{"formula": "Ta–O bond cleavage in TaO(OH)2-OTaO(OH)2 (a cluster model of Ta2O5) by F⁻ in aqueous solution", "case": "2 further explicit waters, etchant at 1 mol/L, a path on which the metal first binds the new group", "xc": "ωB97M-V/SMD//B3LYP-D4", "remark": "this method missed its lab check; rough, as its top isn't a saddle; the metal has fewer neighbors than in many solids, so may react far more easily than its film; the metal may hold too few waters; ωB97M-V's barriers on metals are below measured ones; forms with a further bridge, which can be much lower, were left out", "gas-phase electronic part of the Gibbs energy barrier at 25 °C [kJ/mol]": 25.0, "continuum solvation part of the Gibbs energy barrier at 25 °C [kJ/mol]": 26.3, "zero-point part of the Gibbs energy barrier at 25 °C [kJ/mol]": -5.7, "thermal enthalpy part of the Gibbs energy barrier at 25 °C [kJ/mol]": 0.6, "entropic (-TΔS) part of the Gibbs energy barrier at 25 °C [kJ/mol]": -2.9}
{"formula": "the aqueous cleavage of the Zn-Se bond of Zn(OH)(H2O)2-SeH (a cluster model of ZnSe) by HF", "case": "3 further explicit waters, etchant at 1 mol/L, a path on which the metal first binds the new group", "xc": "ωB97M-V/SMD//B3LYP-D4", "remark": "this method missed its lab check; the metal has fewer neighbors than in many solids, so may react far more easily than its film; the metal may hold too few waters; ωB97M-V's barriers on metals are below measured ones", "gas-phase electronic part of the Gibbs energy barrier at 25 °C [kJ/mol]": 79.5, "continuum solvation part of the Gibbs energy barrier at 25 °C [kJ/mol]": -24.1, "zero-point part of the Gibbs energy barrier at 25 °C [kJ/mol]": -0.5, "thermal enthalpy part of the Gibbs energy barrier at 25 °C [kJ/mol]": -3.6, "entropic (-TΔS) part of the Gibbs energy barrier at 25 °C [kJ/mol]": 7.7}
{"formula": "aqueous cleavage of the Si-O bond of Si(OH)3-OH by OH⁻ with N(CH3)4⁺", "case": "3 further explicit waters, etchant at 1 mol/L, its parts already together, associative path", "xc": "ωB97M-V/SMD//B3LYP-D4", "remark": "this method missed its lab check", "gas-phase electronic part of the Gibbs energy barrier at 25 °C [kJ/mol]": 58.9, "continuum solvation part of the Gibbs energy barrier at 25 °C [kJ/mol]": -9.1, "zero-point part of the Gibbs energy barrier at 25 °C [kJ/mol]": -1.6, "thermal enthalpy part of the Gibbs energy barrier at 25 °C [kJ/mol]": -2.5, "entropic (-TΔS) part of the Gibbs energy barrier at 25 °C [kJ/mol]": 3.9}
{"formula": "aqueous cleavage of the Si-O bond of SiF2-O in the ring SiF2O(SiH2O) (a cluster model of strained SiO2) by F⁻", "case": "3 further explicit waters, etchant at 1 mol/L, associative path", "xc": "ωB97M-V/SMD//B3LYP-D4", "remark": "this method missed its lab check; rough, as its top isn't a saddle", "gas-phase electronic part of the Gibbs energy barrier at 25 °C [kJ/mol]": -22.8, "continuum solvation part of the Gibbs energy barrier at 25 °C [kJ/mol]": -1.2, "zero-point part of the Gibbs energy barrier at 25 °C [kJ/mol]": 5.5, "thermal enthalpy part of the Gibbs energy barrier at 25 °C [kJ/mol]": 0.9}